{"compound": "Ag2In2TeS3", "space_group": "C2", "method": "r²SCAN+rVV10", "closest In–S contact distance [Å]": 2.48, "closest Ag–S contact distance [Å]": 2.54, "closest In–Te contact distance [Å]": 2.75}
{"compound": "tin(II) metaphosphate (SnP2O6)", "space_group": "C2/c", "method": "r²SCAN", "closest P–O contact distance [Å]": 1.48, "closest Sn–O contact distance [Å]": 2.14}
{"compound": "Ca2MgRh4As3", "space_group": "P-4m2", "method": "r²SCAN", "closest Rh–As contact distance [Å]": 2.38, "closest Mg–Rh contact distance [Å]": 2.56, "closest Ca–Rh contact distance [Å]": 3.12}
{"compound": "CsNa4Ag3F12", "space_group": "Im-3", "method": "r²SCAN", "closest Ag–F contact distance [Å]": 2.03, "closest Na–F contact distance [Å]": 2.28, "closest Cs–F contact distance [Å]": 3.08}
{"compound": "Zr3Pt3In2Al", "space_group": "Amm2", "method": "r²SCAN", "closest Pt–Al contact distance [Å]": 2.52, "closest Pt–In contact distance [Å]": 2.75, "closest Zr–Pt contact distance [Å]": 2.78}
{"compound": "Y3Ni11Ge4", "space_group": "P63/mmc", "method": "r²SCAN", "closest Ni–Ge contact distance [Å]": 2.32, "smallest nickel–nickel separation d_min [Å]": 2.51, "closest Y–Ge contact distance [Å]": 2.79}
{"compound": "Tl3Pb2PaS6", "space_group": "C2/m", "method": "r²SCAN+rVV10", "closest Pa–S contact distance [Å]": 2.65, "closest Pb–S contact distance [Å]": 2.94, "closest Tl–S contact distance [Å]": 3.13}
{"compound": "K3CdF6", "space_group": "P-1", "method": "r²SCAN", "closest Cd–F contact distance [Å]": 2.05, "closest K–F contact distance [Å]": 2.52}
{"compound": "La3Zn3Si2", "space_group": "Cmcm", "method": "r²SCAN", "smallest zinc–zinc separation d_min [Å]": 2.41, "closest Zn–Si contact distance [Å]": 2.46, "closest La–Zn contact distance [Å]": 3.13, "closest La–Si contact distance [Å]": 3.17}
{"compound": "Fr2RbHgF6", "space_group": "Fm-3m", "method": "r²SCAN", "closest Hg–F contact distance [Å]": 2.18, "closest Rb–F contact distance [Å]": 2.64, "closest Fr–F contact distance [Å]": 3.42}
{"compound": "YOS", "space_group": "Cmce", "method": "r²SCAN", "smallest sulfur–sulfur separation d_min [Å]": 2.09, "closest Y–O contact distance [Å]": 2.24}
{"compound": "Sr3Rh7P2", "space_group": "R-3m", "method": "r²SCAN", "closest Rh–P contact distance [Å]": 2.28, "smallest rhodium–rhodium separation d_min [Å]": 2.73, "closest Sr–Rh contact distance [Å]": 3.26}